Simulation summary

When an orthorhombic LaInO3(110)/rhombohedral Sb2Te3(0001) stack is calculated with r²SCAN+rVV10, the ideal work of separation is 0.303 J/m^2, the minimum distance across the interface d_min is 3.13 Å and the interfacial dipole energy is -0.427 eV.
We ran r²SCAN+rVV10 on an orthorhombic Cu3Al(100)/orthorhombic Mo2C(010) stack and found that its ideal work of separation is 3.94 J/m^2, its minimum distance across the interface d_min is 1.99 Å and its V_CPD is 0.491 eV.
We ran r²SCAN+rVV10 on a cubic SrZrO3(110)/TiO2(110) [P4_2/mnm] stack, fit 2 and found that its ideal work of separation is 1.33 J/m^2, its minimum distance across the interface d_min is 1.81 Å and its interfacial dipole energy is -1.70 eV.
When an orthorhombic CaAg(010)/W(111) [Im-3m] stack is calculated with r²SCAN+rVV10, the ideal work of separation is 2.46 J/m^2, the minimum distance across the interface d_min is 2.94 Å and the V_CPD is -1.31 eV.
When a phosphorene/HgI2 van der Waals heterostructure is calculated with HSE06 with r²SCAN's spin-orbit shift, the calculated E_g(HgI2) is 2.56 eV and the calculated E_g(phosphorene) is 1.55 eV.
When Er2AlSi3 (Pnma) is calculated with DFT (r2SCAN) (remark: 4f moments left out), the net magnetization is 0.0 μB/atom.
We ran r²SCAN+rVV10 on a hexagonal Cr2AlC(0001)/rhombohedral GeTe(11-20) stack, fit 2 and found that its minimum distance across the interface d_min is 2.32 Å and its interfacial dipole energy is 0.491 eV.
When a hexagonal Cd(10-10)/hexagonal YCuO2(10-10) stack, fit 2 is calculated with r²SCAN+rVV10 (remark: this method failed a lab check: work of separation), the ideal work of separation is 0.688 J/m^2.